Calculated properties

HSE run on GeS, neutral germanium-site vacancy (V_{Ge}) in a sheet, 32-atom cell finished: calculated widest gap in the density of states around E_F = 2.250 eV, net magnetic moment of the simulation cell (spin only) = 2 μ_B, maximum local spin moment = 0.251 μ_B
HSEsol run on AlInB4N6 (space group P3m1) finished: calculated widest gap in the density of states around E_F = 1.130 eV, calculated HOMO-LUMO energy gap ΔE_HL = 1.130 eV
HSE run on ordered In0.25Ga0.75As (space group P3m1), silicon-for-indium substitution (Si_{In}), 1 in 4 finished: calculated widest gap in the density of states around E_F = 0.868 eV, calculated HOMO-LUMO energy gap ΔE_HL = 0.000 eV [expt.: In0.25Ga0.75As (alloy, F-43m): band gap 1.18 eV (film, strained on GaAs, optical measurement)]
HSE run on hexagonal Gd2O3 (space group P-3m1) finished: calculated widest gap in the density of states around E_F = 5.270 eV, calculated HOMO-LUMO energy gap ΔE_HL = 5.270 eV, maximum local spin moment = 6.916 μ_B [expt.: Gd2O3 (Ia-3): band gap 5.3 eV (approximate)]
r²SCANh run on CaGeO3 perovskite (space group Pnma) finished: calculated widest gap in the density of states around E_F = 3.824 eV, calculated HOMO-LUMO energy gap ΔE_HL = 3.824 eV
r²SCAN+rVV10 run on CrInCs2Br6 (space group Fm-3m) (remark: not the ground state) finished: calculated widest gap in the density of states around E_F = 1.204 eV, calculated HOMO-LUMO energy gap ΔE_HL = 1.204 eV
HSE run on Ge8SSe2Te5 (space group P1), neutral tellurium-site vacancy (V_{Te}) (site 3 of 5), 48-atom cell finished: calculated widest gap in the density of states around E_F = 0.299 eV, calculated HOMO-LUMO energy gap ΔE_HL = 0.299 eV
r²SCAN run on Zn2Mg2CsAs3 (space group Pmmm), neutral magnesium-site vacancy (V_{Mg}), 32-atom cell finished: calculated widest gap in the density of states around E_F = 1.137 eV, calculated HOMO-LUMO energy gap ΔE_HL = 0.000 eV
HISS run on NiAs-type MgTe, silicon-for-magnesium substitution (Si_{Mg}), 12.5% Si finished: calculated widest gap in the density of states around E_F = 1.786 eV, calculated HOMO-LUMO energy gap ΔE_HL = 1.786 eV [expt.: undoped MgTe (phase not stated): band gap 3.6 eV]
HSE run on BaHfS3 (space group Cmmm), Nb substituting for Hf, 1 in 6 (remark: doubtful) finished: calculated widest gap in the density of states around E_F = 0.752 eV
DD-r²SCANH run on Sr2B2S5 (space group P1), silver-for-strontium substitution (Ag_{Sr}) (8-fold site), 1 in 8 finished: calculated widest gap in the density of states around E_F = 2.658 eV, calculated HOMO-LUMO energy gap ΔE_HL = 1.820 eV, net magnetic moment of the simulation cell (spin only) = 1 μ_B, maximum local spin moment = 0.222 μ_B
GGA-PBEsol run on NaC (space group Immm), Li substituting for Na, 1 in 16 finished: calculated widest gap in the density of states around E_F = 3.305 eV, calculated HOMO-LUMO energy gap ΔE_HL = 3.305 eV